Calculated properties

An O atom (bonded to 2 In, 1 Ga and 1 Zn; 2.53 Å from the defect) at interstitial H (charge -1; as H on metal; nearest metals Zn at 1.7 Å, In at 2.0 Å, Ga at 2.5 Å, Zn at 3.0 Å and In at 3.1 Å) in a-In–Ga–Zn–O with cation ratio In:Ga:Zn = 4:2:3 was studied in HSE06 on r2SCAN geometries (remark: such values missed their lab check; a learned potential made the glass; usually not the lowest form at this charge; includes a lasting rearrangement of the glass), where its ¹⁷O C_Q equals 3.25 MHz.